Calculated properties

formula & system & method & remark & result \\
\hline
Al$_2$O$_3$/GaN(0001) interface & Ga vacancy (charge 0; spin moment 3 μB; 6.1 Å into the GaN from the interface at the Ga face (0001) of GaN; nearest its centre are N at 2.0 Å, N at 2.2 Å and N at 2.2 Å) in a stack & PBEsol on HSE06 geometries & atoms' shifts narrowly missed their lab check; one small model of the interface; the glass has partly ordered & initial-state N 1s XPS shift produced by the defect at a single atomic site 3.2 Å from its center 0.09 eV \\
metal-insulator-metal stack (amorphous HfO$_2$, TaN(001) electrodes, O excess of 4.8 atoms/nm²) & interstitial O (1.9 Å into the amorphous HfO2 from the electrode's outer plane; nearest its centre are O at 0.0 Å, Ta at 2.0 Å and Hf at 2.1 Å) in a stack & PBEsol on r²SCAN geometries & atoms' shifts narrowly missed their lab check; one small model of the interface; the stack has a lower, rebuilt form; includes a wider rearrangement of the stack & initial-state N 1s XPS shift produced by the defect at a single atomic site 3.4 Å from its center -0.17 eV; initial-state Hf 4f XPS shift produced by the defect at a single atomic site 3.5 Å from its center -0.10 eV; initial-state O 1s XPS shift produced by the defect at a single atomic site 3.8 Å from its center -0.03 eV \\
Si$_3$N$_4$/GaN system (polar GaN orientations) & N dangling bond (backed by two Si and one Ga) (charge 0; spin moment 1 μB; 1.3 Å into the amorphous Si3N4 from the interface at the Ga face (0001) of GaN; nearest its centre are N at 0.0 Å, Si at 1.7 Å and Si at 1.8 Å) in a stack & PBEsol on HSE06 geometries & atoms' shifts narrowly missed their lab check; one small model of the interface; the carrier is trapped on other atoms nearby & initial-state N 1s XPS shift produced by the defect at a single atomic site 0.0 Å from its center -1.36 eV; initial-state Si 2p XPS shift produced by the defect at a single atomic site 1.7 Å from its center -0.53 eV; initial-state Si 2p XPS shift produced by the defect at a single atomic site 1.8 Å from its center -0.83 eV; initial-state Ga 2p XPS shift produced by the defect at a single atomic site 2.0 Å from its center -0.48 eV; initial-state N 1s XPS shift produced by the defect at a single atomic site 2.6 Å from its center 0.31 eV; initial-state N 1s XPS shift produced by the defect at a single atomic site 2.8 Å from its center 0.28 eV \\
Si$_3$N$_4$/Al$_{0.25}$Ga$_{0.75}$N system (polar Al$_{0.25}$Ga$_{0.75}$N orientations) & interstitial H (charge +1; 3.9 Å into the Al0.25Ga0.75N from the interface at the metal face (0001) of Al0.25Ga0.75N; nearest its centre are H at 0.0 Å, N at 1.0 Å and Ga at 2.0 Å) in a stack & PBEsol on HSE06 geometries & atoms' shifts narrowly missed their lab check; one small model of the interface & initial-state N 1s XPS shift produced by the defect at a single atomic site 1.0 Å from its center 0.75 eV; initial-state Ga 2p XPS shift produced by the defect at a single atomic site 2.0 Å from its center 1.37 eV; initial-state Ga 2p XPS shift produced by the defect at a single atomic site 2.2 Å from its center 0.39 eV; initial-state Ga 2p XPS shift produced by the defect at a single atomic site 2.4 Å from its center 0.40 eV; initial-state N 1s XPS shift produced by the defect at a single atomic site 2.4 Å from its center 0.75 eV; initial-state Ga 2p XPS shift produced by the defect at a single atomic site 2.6 Å from its center 0.47 eV \\